DFT results

When a surface O atom (bonded to H and Zr, and to Si of the adsorbate; 0.9 Å above the adsorbate-free surface's top heavy atom) beside intact adsorbed SiH3(NiPr2) on hydroxylated m-ZrO$_{2}$(-111) slab with 4.5 bridge-bonded OH per nm² of surface (adsorbed at an areal density of 0.75/nm²) is calculated with PBEsol ΔSCF on r2SCAN+rVV10 geometries (remark: its lab check passed, but had no case like this; a bond of the surface opens), the core-level O 1s binding energy (from the vacuum level of the adsorbate-free surface, calibrated to one measured line) is 536.81 eV and the core-level O 1s binding-energy shift (relative to the substrate's own line) is 1.98 eV.
We ran PBEsol ΔSCF on r2SCAN+rVV10 geometries on an O atom (in C3H8O3V; bonded to V; accepting an H bond from O) of the adsorbed product of the step O-VO(OiPr)2* + H2O → O-VO(OH)(OiPr)* + iPrOH (earlier: VO(OiPr)3 binds at O-H and loses OiPr as iPrOH) on α-cristobalite SiO$_{2}$(101) surface with 4.9 single silanol groups per nm² (adsorbed at an areal density of 0.61/nm²) (remark: its lab check passed, but had no case like this; the product may have lower forms) and found that its core-level O 1s binding energy (from the vacuum level of the adsorbate-free surface, calibrated to one measured line) is 537.00 eV and its core-level O 1s binding-energy shift (relative to the substrate's own line) is -0.94 eV.
When a surface O atom (bonded to 3 Zn; 2.7 Å below the adsorbate-free surface's top heavy atom) beside reacted GaMe3 (split into C2H6Ga (on F and O) and CH3 (on Zn)) on fluorinated wurtzite ZnO(10-10), with 11.9 F per nm² (coverage 0.75 per nm²) is calculated with HSE06 ΔSCF on r2SCAN+rVV10 geometries (remark: its lab check passed, but had no case like this; the surface is metastable, as it has a lower form; other products may be lower), the core-level O 1s binding energy (from the vacuum level of the adsorbate-free surface, calibrated to one measured line) is 536.15 eV and the core-level O 1s binding-energy shift (relative to the substrate's own line) is -1.10 eV.
When an O atom (bonded to 3 Ir of the surface) of the adsorbed product of the step OMe* → O* + CH3* (earlier: OMe is adsorbed alone) on clean Ir(111) surface (adsorbed at an areal density of 0.98/nm²) is calculated with PBEsol ΔSCF on r2SCAN+rVV10 geometries (remark: the product may have lower forms), the core-level O 1s binding energy (from the Fermi level, calibrated to one measured line) is 530.48 eV.
We ran r2SCAN ΔSCF on r2SCAN+rVV10 geometries on a surface O atom (bonded to 3 Al, and to Hf of the adsorbate; 1.3 Å below the adsorbate-free surface's top heavy atom) beside intact adsorbed HfCl4 on hydroxylated (1-102) surface of α-Al$_{2}$O$_{3}$ with OH coverages of 4.1 nm⁻² (terminal) and 4.1 nm⁻² (bridging) (adsorbed at an areal density of 0.82/nm²) (remark: its lab check passed, but had no case like this; a bond of the surface opens) and found that its core-level O 1s binding energy (from the vacuum level of the adsorbate-free surface, calibrated to one measured line) is 535.26 eV, its core-level O 1s binding-energy shift (relative to the substrate's own line) is -0.56 eV, its initial-state part of the O 1s shift (relative to the substrate's own line) is -0.25 eV and its final-state (screening) part of the O 1s shift (relative to the substrate's own line) is -0.31 eV.
When a surface O atom (bonded to H and Hf, and to In of the adsorbate; accepting an H bond from O; 0.3 Å below the adsorbate-free surface's top heavy atom) beside the adsorbed product of the step O-H* + InMe3 → O-InMe2* + CH4 on hydroxylated monoclinic HfO2(-111), with 2.3 terminal OH, 2.3 bridging OH and 2.3 H2O per nm² (coverage 0.76 per nm²) is calculated with r2SCAN ΔSCF on r2SCAN+rVV10 geometries (remark: its lab check passed, but had no case like this; the product may have lower forms), the core-level O 1s binding energy (from the vacuum level of the adsorbate-free surface, calibrated to one measured line) is 536.39 eV, the core-level O 1s binding-energy shift (relative to the substrate's own line) is 1.65 eV, the initial-state part of the O 1s shift (relative to the substrate's own line) is 0.79 eV and the final-state (screening) part of the O 1s shift (relative to the substrate's own line) is 0.86 eV.
We ran PBEsol ΔSCF on r2SCAN+rVV10 geometries on a surface O atom (bonded to H and Ta, and to Zr of the adsorbate; donating an H bond to O; 1.1 Å below the adsorbate-free surface's top heavy atom) beside the adsorbed product of the step O-Zr(NMe2)3* + H2O → O-Zr(NMe2)2(OH)* + HNMe2 (earlier: Zr(NMe2)4 binds at O-H and loses NMe2 as HNMe2) on a-Ta$_{2}$O$_{5}$ functionalized with OH at 4.7 groups/nm² (adsorbed at an areal density of 0.79/nm²) (remark: its lab check passed, but had no case like this; one small patch, and a learned potential made the glass; the surface is metastable, as it has a lower form; one NMe2 had taken a further hydrogen beforehand, which the equation doesn't show; the product may have lower forms) and found that its core-level O 1s binding energy (from the vacuum level of the adsorbate-free surface, calibrated to one measured line) is 536.32 eV and its core-level O 1s binding-energy shift (relative to the substrate's own line) is 0.98 eV.
When a surface O atom (bonded to H and Ti, and to Al of the adsorbate; donating an H bond to O; level with the adsorbate-free surface's top heavy atom) beside the adsorbed product of the step O-H* + AlCl3 → O-AlCl2* + HCl on hydroxylated anatase TiO2(001), with 4.7 terminal OH per nm² (coverage 0.78 per nm²) is calculated with r2SCAN ΔSCF on r2SCAN+rVV10 geometries (remark: its lab check passed, but had no case like this; the real surface's full reconstruction is left out; the product may have lower forms), the core-level O 1s binding energy (from the vacuum level of the adsorbate-free surface, calibrated to one measured line) is 537.80 eV, the core-level O 1s binding-energy shift (relative to the substrate's own line) is 2.14 eV, the initial-state part of the O 1s shift (relative to the substrate's own line) is 0.59 eV and the final-state (screening) part of the O 1s shift (relative to the substrate's own line) is 1.55 eV.
We ran HSE06 ΔSCF on r2SCAN+rVV10 geometries on a surface O atom (bonded to Ga, and to C of the adsorbate; 0.4 Å above the adsorbate-free surface's top heavy atom) beside intact adsorbed hexafluoroacetylacetone (enol) on bare (010) face of beta-Ga$_{2}$O$_{3}$ (adsorbed at an areal density of 0.73/nm²) (remark: its lab check passed, but had no case like this; the surface is metastable, as it has a lower form; at best metastable, as a reacted form is lower; a bond of the surface opens) and found that its core-level O 1s binding energy (from the vacuum level of the adsorbate-free surface, calibrated to one measured line) is 537.55 eV and its core-level O 1s binding-energy shift (relative to the substrate's own line) is 1.26 eV.
When a surface O atom (bonded to H, and to Si of the adsorbate; donating an H bond to O; 0.2 Å above the adsorbate-free surface's top heavy atom) beside reacted SiH2Cl2 (split into Cl2H2OSi (with OH from the slab, with no bond to the surface) and H (on Ge)) on (2×1)-reconstructed Ge(100) surface with one Ge–OH and one Ge–H per dimer, all Ge–OH on the same side of the row (adsorbed at an areal density of 0.78/nm²) is calculated with HSE06 ΔSCF on r2SCAN+rVV10 geometries (remark: its lab check passed, but had no case like this; other products may be lower), the core-level O 1s binding energy (from the vacuum level of the adsorbate-free surface, calibrated to one measured line) is 536.88 eV.
We ran RPBE ΔSCF on r2SCAN+rVV10 geometries on an O atom (bonded to C and Ti; one of 2 alike) of intact adsorbed Ti(OMe)4 on clean Cu(111) surface (adsorbed at an areal density of 1.14/nm²) (remark: its lab check passed, but had no case like this; the hole is probably overscreened in this small cell; a charge-transfer final state, so the main line may lie higher) and found that its core-level O 1s binding energy (from the Fermi level, calibrated to one measured line) is 531.66 eV.
We ran PBEsol ΔSCF on r2SCAN+rVV10 geometries on an O atom (bonded to H and Si, and to Ru of the surface; donating an H bond to O) of intact adsorbed SiMe3(OH) on (2×2)-O/Ru(0001) (0.25 ML, hcp hollow) (adsorbed at an areal density of 0.99/nm²) (remark: its lab check passed, but had no case like this) and found that its core-level O 1s binding energy (from the Fermi level, calibrated to one measured line) is 532.32 eV.